DFT results

1. tausonite (strontium titanium trioxide), barium dopant on a strontium site: HSE06 (remark: this charge state isn't settled) distance from the Ba atom to its nearest neighbour, O (charge +2) 2.52 Å, displacement of the Ba atom from the lattice site (charge +2) 0.09 Å
2. ordered PbZr$_{0.5}$Ti$_{0.5}$O$_{3}$ (space group R3m, rhombohedral), barium dopant on a titanium site: DD-RSH-CAM (remark: this charge state isn't settled) distance from the Ba atom to its nearest neighbour, O (charge 0) 2.45 Å, displacement of the Ba atom from the lattice site (charge 0) 0.72 Å, distance from the Ba atom to its nearest neighbour, O (charge -2) 2.35 Å, displacement of the Ba atom from the lattice site (charge -2) 0.35 Å